First-principles data

* gaseous ZrCl3(hfac), name: trichloro(hexafluoroacetylacetonato)zirconium: G0W0@ωB97X-D3(BJ)//ωB97X-D3(BJ) (remark: not checked against measurements) binding energy of the occupied level numbered 31 from the HOMO, degenerate sets counted once 39.0 eV, binding energy of the occupied level numbered 32 from the HOMO, degenerate sets counted once 39.0 eV
* gaseous Cu(acac)(py), name: (acetylacetonato)(pyridine)copper: G0W0@ωB97X-D3(BJ)//ωB97X-D3(BJ) (remark: not checked against measurements) binding energy of the occupied level numbered 31 from the HOMO, degenerate sets counted once 25.9 eV, binding energy of the occupied level numbered 32 from the HOMO, degenerate sets counted once 29.9 eV, binding energy of the occupied level numbered 33 from the HOMO, degenerate sets counted once 30.4 eV